compound & symmetry & system & theory & electronic DOS in a window of about ±0.4 eV centered on the Fermi energy [states/eV per atom] \\
\hline
ScTiIrNi & F-43m & - & HSE06 & 0.577 \\
La2Rh4ZnGe3 & C222 & As incorporated on the Ge sublattice (As_{Ge}) (4-fold site), 1/9 substitution & rev-vdW-DF2 & 0.589 \\